Simulation summary

double perovskite Ba2ScNbO6 in No. 225 | MACE-MPA-0 (machine-learned potential) | heat of formation -3.22 eV per atom
titanium tungsten germanide TiWGe in No. 107 | optB88-vdW | C13 116.0 GPa | C33 346.2 GPa | C44 89.36 GPa | polycrystalline Poisson's ratio ν (Hill average) 0.282 | longitudinal wave speed cL in a polycrystal 5.365 km/s | S-wave velocity of the polycrystalline material 2.958 km/s
Ta2W2Ag in I4/mmm | r²SCAN | heat of formation 0.25 eV per atom
ordered Sn0.5Ge0.5Te1.25Se0.75 in No. 1 | optB88-vdW (remark: doubtful: it includes the strain energy of another functional's geometry) | mixing energy relative to SnGeSe4 and SnGeTe4 in the P-42c structure 4.440 meV per atom
ordered LiCaAs0.5P0.5 in No. 115 | PET-OMat-S (machine-learned potential) | C44 12.04 GPa | highest zone-center phonon frequency of the computed cell 338.5 cm^-1 | polycrystalline Poisson's ratio ν (Hill average) 0.291 | longitudinal wave speed cL in a polycrystal 5.135 km/s | S-wave velocity of the polycrystalline material 2.787 km/s | elastic-constant Debye temperature TD 322.3 K
CaPN in No. 11 | PET-OMAD-S (machine-learned potential) | V/N 16.3 Å^3/atom
Zn2SnSiAs4 in I-4 | r²SCAN | heat of formation -0.27 eV per atom
Ta2MoIr in Fm-3m | PET-MAD-S 1.6 (machine-learned potential) | frequency of the lowest Γ-point optical mode (negative values denote imaginary frequencies) 118.0 cm^-1
intermetallic TiTa2Mo3 in No. 123 | EAM (force field) | VRH shear modulus G 86.16 GPa | VRH Young's modulus 226.7 GPa | C11 298.0 GPa | C12 160.1 GPa | C13 158.1 GPa | C33 295.1 GPa
GaPSSe3 in No. 1, +1.5% equibiaxial strain in (001) | AM05 | V/N 26.2 Å^3/atom
BaSrCaTeO6 in No. 8 | GGA-PBEsol | me* 0.50 m_e
Nb2GaC MAX phase, -1.5% equibiaxial strain in (0001) | mBEEF | electronic density of states near the Fermi level (within about 0.2 eV) 0.403 states/eV per atom | E_strained − E_unstrained 5.520 meV per atom | average in-plane stress (tensile positive) -4.206 GPa
K2NiF4-type Rb2ZnF4 in I4/mmm | AM05 (remark: without LO-TO splitting) | ω_max(Γ) 349 cm^-1
intermetallic W4CuGa in No. 97 | HSE | V/N 14.8 Å^3/atom
intermetallic LaRuNi in No. 74 | BLYP | electronic density of states near the Fermi level (within about 0.2 eV) 0.765 states/eV per atom
Al5NPAs3 in Cm | PET-OMat-S (machine-learned potential) | K0 80 GPa
intermetallic TiRh2Al in No. 123 | r²SCAN | calculated density 8.263 g/cm^3 | average distance from each atom to its closest neighbor 2.636 Å | a 3.098 Å | length of lattice vector c 5.875 Å | mean bond length between the Al site and its 14 nearest neighbours 2.810 Å
barium phosphide Ba5P4 in No. 64 | r²SCAN | frequency of the lowest Γ-point optical mode (negative values denote imaginary frequencies) 27.05 cm^-1 | average electronic part of the relative permittivity 8.181 | long-wavelength refractive index n∞ averaged over polarisation directions 2.860
TiSTe in No. 187, P = 3 GPa | LDA | magnetization M 0.00 μB per atom
NaLi2MoF6 in R-3, +3% uniaxial strain along [0001] | HSE | a 5.272 Å | length of lattice vector c 15.36 Å | calculated density 3.326 g/cm^3 | average distance from each atom to its closest neighbor 1.934 Å | minimum distance from F to its nearest neighbors 1.872 Å | ⟨ε⊥⟩ -0.872 %
ordered PbSnSe0.5S0.5Te in No. 10 | GGA-PBEsol (remark: doubtful: the cell and its end members may not have kept one structure) | mixing energy relative to PbSnSeTe and PbSnSTe in the P2/m structure 5.655 meV per atom
zirconium gold chloride ZrAuCl6 in No. 2, -1% equibiaxial strain in (010) | r2SCAN+D3(BJ)-ATM | V/N 25.0 Å^3/atom
ZnS in R3m, +1.5% biaxial strain in the (0001) plane | PET-OMAD-S (machine-learned potential) | frequency of the lowest Γ-point optical mode (negative values denote imaginary frequencies) 56.27 cm^-1
K2MgSiS4 in I-42m | r²SCAN | V/N 23.5 Å^3/atom